First-principles data

- diffusion of the interstitial N along the coincidence interface of C54 TiSi2(001) with N-terminated wurtzite AlN(000-1), surface unit cell ratio 4:9, rotation angle 0.1°, AlN strain 2.5% and 1.9%, axis convention a < b < c: DFT (r2SCAN) (remark: this method missed its lab check; an idealized interface) ΔE_seg (reference: same defect in bulk TiSi2, negative = segregation favored) -2.16 eV
- diffusion of the pair of substitutional S and a vacancy on Ti sites along the (131) twin boundary in C54 TiSi2, a shortest, c longest: DFT (r2SCAN) (remark: not checked against measurements; may depend on the cell's width; the defect's lowest form includes an antisite, and might come apart) ΔE_seg (reference: same defect in bulk TiSi2, negative = segregation favored) -1.91 eV